DFT results

At the PBEsol + dilute-defect thermodynamics with r2SCAN vibrations level, the silicon vacancy in cobalt monosilicide in P2₁3, No. 198 (remark: the same calculation in r2SCAN missed its lab check on diffusion in compounds; the vibrations' electronic state is unsure) shows a lg cd at thermal equilibrium, 400 °C, stoichiometric material, cd per lattice site of -14.0, a log10 ceq (per lattice site) at 400 °C, Co-rich by 0.2 at.% of -10.4 and a log10 ceq (per lattice site) at 400 °C, Si-rich by 0.2 at.% of -21.1.
According to PBEsol + dilute-defect thermodynamics with r2SCAN vibrations, W vacancy in W5Si3 in I4/mcm (site of multiplicity 4 and symmetry -42m) (remark: the same calculation in r2SCAN missed its lab check on diffusion in compounds) has a lg cd at thermal equilibrium, 400 °C, stoichiometric material, cd per lattice site of -5.2, a log10 ceq (per lattice site) at 400 °C, Si-rich by 0.2 at.% of -3.0 and a log10 ceq (per lattice site) at 400 °C, W-rich by 0.2 at.% of -6.4.
According to r2SCAN + dilute-defect thermodynamics with r2SCAN vibrations, the nickel vacancy in Ni₂Al₃ in P3̄m1, No. 164 (remark: this method missed its lab check on diffusion in compounds) has a lg cd at thermal equilibrium, 400 °C, stoichiometric material, cd per lattice site of -6.4, a log10 ceq (per lattice site) at 400 °C, Al-rich by 0.2 at.% of -5.2 and a log10 ceq (per lattice site) at 400 °C, Ni-rich by 0.2 at.% of -8.1.
At the PBEsol + dilute-defect thermodynamics with r2SCAN vibrations level, Ti vacancy in Ti5Si3 in P63/mcm (site of multiplicity 6 and symmetry m2m) (remark: the same calculation in r2SCAN missed its lab check on diffusion in compounds) shows a lg cd at thermal equilibrium, 400 °C, stoichiometric material, cd per lattice site of -25.8, a log10 ceq (per lattice site) at 400 °C, Si-rich by 0.2 at.% of -21.0 and a log10 ceq (per lattice site) at 400 °C, Ti-rich by 0.2 at.% of -28.8.
According to RPBE + dilute-defect thermodynamics with r2SCAN vibrations, the aluminum vacancy in Al₃Ni in Pnma, No. 62 (site of multiplicity 8 and symmetry 1) (remark: the same calculation in r2SCAN missed its lab check on diffusion in compounds) has a lg cd at thermal equilibrium, 400 °C, stoichiometric material, cd per lattice site of -9.7, a log10 ceq (per lattice site) at 400 °C, Al-rich by 0.2 at.% of -11.1 and a log10 ceq (per lattice site) at 400 °C, Ni-rich by 0.2 at.% of -8.7.
According to RPBE + dilute-defect thermodynamics with r2SCAN vibrations, a tantalum self-interstitial in tantalum trialuminide in I4/mmm, No. 139 (Ta-Al dumbbell on Al's site, oriented about ⟨001⟩, D022 structure) (remark: not checked against measurements) has a lg cd at thermal equilibrium, 400 °C, stoichiometric material, cd per lattice site of -44.3, a log10 ceq (per lattice site) at 400 °C, Al-rich by 0.2 at.% of -49.9 and a log10 ceq (per lattice site) at 400 °C, Ta-rich by 0.2 at.% of -40.1.
At the r2SCAN + dilute-defect thermodynamics with r2SCAN vibrations level, an aluminum self-interstitial in zirconium trialuminide in Pm3̄m, No. 221 (in an open site, not as a dumbbell, lowest such form found) (remark: not checked against measurements) shows a lg cd at thermal equilibrium, 400 °C, stoichiometric material, cd per lattice site of -24.2, a log10 ceq (per lattice site) at 400 °C, Al-rich by 0.2 at.% of -23.1 and a log10 ceq (per lattice site) at 400 °C, Zr-rich by 0.2 at.% of -25.3.
According to PBEsol + dilute-defect thermodynamics with r2SCAN vibrations, aluminum on the zirconium site in Zr₄Al₃ in P6/mmm, No. 191 (site of multiplicity 2 and symmetry -6m2) (remark: not checked against measurements) has a lg cd at thermal equilibrium, 400 °C, stoichiometric material, cd per lattice site of -9.7, a log10 ceq (per lattice site) at 400 °C, Al-rich by 0.2 at.% of -2.8 and a log10 ceq (per lattice site) at 400 °C, Zr-rich by 0.2 at.% of -16.6.
According to RPBE + dilute-defect thermodynamics with r2SCAN vibrations, Cu on Al's site in CuAl2 in I4/mcm (remark: not checked against measurements) has a lg cd at thermal equilibrium, 400 °C, stoichiometric material, cd per lattice site of -4.0, a log10 ceq (per lattice site) at 400 °C, Al-rich by 0.2 at.% of -5.2 and a log10 ceq (per lattice site) at 400 °C, Cu-rich by 0.2 at.% of -2.7.
At the PBEsol + dilute-defect thermodynamics with r2SCAN vibrations level, Sc vacancy in Al3Sc in Pm-3m (remark: the same calculation in r2SCAN missed its lab check on diffusion in compounds) shows a lg cd at thermal equilibrium, 400 °C, stoichiometric material, cd per lattice site of -10.0, a log10 ceq (per lattice site) at 400 °C, Al-rich by 0.2 at.% of -3.1 and a log10 ceq (per lattice site) at 400 °C, Sc-rich by 0.2 at.% of -16.2.
According to RPBE + dilute-defect thermodynamics with r2SCAN vibrations, interstitial Ti in TiSi2 in Cmcm (in an open site, not as a dumbbell, lowest such form found) (remark: not checked against measurements) has a lg cd at thermal equilibrium, 400 °C, stoichiometric material, cd per lattice site of -35.5, a log10 ceq (per lattice site) at 400 °C, Si-rich by 0.2 at.% of -39.1 and a log10 ceq (per lattice site) at 400 °C, Ti-rich by 0.2 at.% of -28.4.
At the r2SCAN + dilute-defect thermodynamics with r2SCAN vibrations level, nickel on the silicon site in nickel disilicide in Fm3̄m, No. 225 (remark: not checked against measurements; which defect holds an off-stoichiometry is unsure) shows a lg cd at thermal equilibrium, 400 °C, stoichiometric material, cd per lattice site of -7.4, a log10 ceq (per lattice site) at 400 °C, Ni-rich by 0.2 at.% of -2.8 and a log10 ceq (per lattice site) at 400 °C, Si-rich by 0.2 at.% of -10.8.